## the reactant complex of the gas-phase ligand exchange WH2Cl3 + SiH4 → WH3Cl2 + SiH3Cl, doublet
ωB97X-D3(BJ) results
length of the additional W-Si bond between the two reactants: 3.00 Å
MBO(W–Si) for the additional bond between reactants 1 and 2: 0.26
total Hirshfeld charge of the reactant 1 fragment: -0.10 e
integrated spin density on the atoms of reactant 1: 0.95